Simulation summary

PET-OMat-S+D3(BJ) (machine-learned potential) gives Hf-site Si (SiHf) (site 1 of 2) in Hf3ZrO8 in Amm2, #38 (substitution level 1/6) a ΔE_sub of 2.9 eV.
PBEsol predicts that Ga-site Sn (SnGa) in InGaAl2N4 in P-42m, #111 (doped at 1 in 4, biaxially strained by +1% in the (001) plane) has a ΔE_sub of 2.4 eV.
PBEsol gives Cl-site O (OCl) in cesium titanium(IV) chloride in Fm-3m, #225 (substitution level 1/24) a ΔE_sub of 1.2 eV.
r2SCAN gives Sn-site Ga (GaSn) in copper zinc tin sulphide in I-4, #82 (substitution level 1/4) a ΔE_sub of -0.8 eV.
r2SCAN predicts that C-site N (NC) in niobium hemicarbide in Pnma, #62 (substitution level 1/8) has a ΔE_sub of -1.4 eV.
r2SCAN gives Li substituting for Au in β-Ti3Au in Pm-3n (1 in 8) a ΔE_sub of 3.1 eV.
PBE+D3(BJ) gives Te-site Bi (BiTe) (next to 1 Mo and 2 W) in W3MoSe4Te4 in Pmm2, #25 (substitution level 1/8) a ΔE_sub of 1.5 eV.
PBE predicts that Re-site vanadium in Ti2ReRu in Fm-3m, #225 (substitution level 1/8) has a ΔE_sub of 0.7 eV.
PBE gives Pd substituting for Ru in RuNiAgAl2 in I4mm (1 in 5) a ΔE_sub of -1.1 eV.
optB86b-vdW predicts that S-site As (AsS) (site 1 of 2) in In2SeS in R3m, #160 (substitution level 1/8) (remark: doubtful: it includes the strain energy of another functional's geometry) has a ΔE_sub of 1.8 eV.
PBEsol gives Cd substituting for Al in In5AlP5As in P3m1 (1 in 4) a ΔE_sub of 1.4 eV.
PBE predicts that C-site B (BC) (next to 3 Nb and 3 Ti) in TiNb3Al2C2 in P3m1, #156 (substitution level 1/8) has a ΔE_sub of 0.8 eV.
PW91 gives Y substituting for Ba in BaPt2S3 in P41212 (1 in 4) (remark: doubtful: it includes the strain energy of another functional's geometry) a ΔE_sub of 1.6 eV.
PBE predicts that Sn-site Zr (ZrSn) in TiSnS4 in Imma, #74 (substitution level 1/6) has a ΔE_sub of -3.7 eV.
PBEsol gives Mo-site In (InMo) (next to 5 S and 1 Se) in W2Mo2S5Se3 in Cm, #8 (substitution level 1/4) (remark: doubtful: it includes the strain energy of another functional's geometry) a ΔE_sub of 5.3 eV.
PBE+D3(BJ) predicts that Se-site As (AsSe) (site 7 of 7) in Mo4SSe7 in P3m1, #156 (substitution level 1/21) has a ΔE_sub of 1.5 eV.
MACE-MPA-0 (machine-learned potential) gives Te-site I (ITe) (site 2 of 2) in Zr2SSe2Te in P3m1, #156 (substitution level 1/8) (remark: doubtful: it includes the strain energy of another functional's geometry) a ΔE_sub of -0.6 eV.
PET-MAD-S 1.6 (machine-learned potential) gives Ga substituting for Hg in HgZn4Te5 in I-4 (1 in 4) a ΔE_sub of -0.3 eV.
PET-OMAD-S+D3(BJ) (machine-learned potential) predicts that Li-site Na (NaLi) in LiC in Immm, #71 (substitution level 1/16) has a ΔE_sub of 0.9 eV.
LDA gives As-site Si (SiAs) in boron subarsenide (B6As) (substitution level 1/4) (remark: doubtful: it includes the strain energy of another functional's geometry) a ΔE_sub of 1.7 eV.
r2SCAN predicts that S-site Cl (ClS) in CdZnSSe in P3m1, #156 (substitution level 1/9) has a ΔE_sub of 1.0 eV.
PBEsol gives C-site Cl (ClC) in zirconium sulfocarbide MAX phase (substitution level 1/8) a ΔE_sub of 2.2 eV.
PET-OMat-S (machine-learned potential) gives Se-site As (AsSe) in PtSe in P42/mmc, #131 (substitution level 1/16) a ΔE_sub of 0.4 eV.
PBE+D3(BJ) predicts that Sn-site In (InSn) (site 1 of 2) in SnPtS4 in P3m1, #156 (substitution level 1/6) has a ΔE_sub of 0.7 eV.